Simulation summary

Formula & Symmetry & System & Functional & Remark & ²⁹Si isotropic hyperfine coupling constant [MHz] & ²⁹Si anisotropic HFCC A$_{aniso}$ (A∥ = A$_{iso}$ + 2A_aniso) [MHz] \\
\hline
diamond cubic Si & Fd$\bar{3}$m & (Pt$_{\mathrm{Si}}$ + S$_{\mathrm{Si}}$) complex, charge 0, spin 1, about C3v symmetry, nucleus: Si with 4 Si at 2.35 to 2.36 Å, 6.05 Å from the atom with the most spin, mean of 3 alike & r2SCAN on HSE06 geometries & the ground state is unsure; sensitive to the k-mesh; rough, as it's sensitive to the k-mesh; the isotropic part lacks core polarization & -5.61 & -0.96 \\